DFT (PBEsol) run on Ga₂ZnPt₂ (P4/mbm), (1 0 0) surface plane, 3.5 Å film finished: WF = 4.6 eV
r2SCAN meta-GGA run on CrSbSe (P2₁3), (0 0 1) surface plane, 6.3 Å film finished: WF = 4.9 eV
MACE-MPA-0 (machine-learned potential) run on Cs₄TeSSe₄ (Cm) finished: compression modulus = 12 GPa
DFT (PBEsol) run on RuSi₄P₄ (P1), point defect Pb(P) (site 2 of 4), 1 in 16 (remark: doubtful) finished: net spin magnetization integrated over the cell = 0.383 μB, max. atomic spin moment ms = 0.047 μB
r2SCAN meta-GGA run on HfB (Cmcm), (100) surface, 10.5 Å film finished: WF = 3.8 eV
r2SCAN meta-GGA run on Sc3Hf5N8 (R-3m), neutral N vacancy (next to 4 Hf and 2 Sc), 32-atom cell, from the pure elements (remark: doubtful) finished: E_form = 4.0 eV
r2SCAN+SOC run on Ir₂FeTi₃ (P4/mmm) finished: electronic density of states near the Fermi level (within about 0.2 eV) = 0.651 states/eV per atom
HISS run on Ta₂Al₂Mg₄SeN₇ (P1), far pair (remark: doubtful: it includes the strain energy of another functional's geometry) finished: defect–defect interaction energy (negative if attractive) = -0.660 eV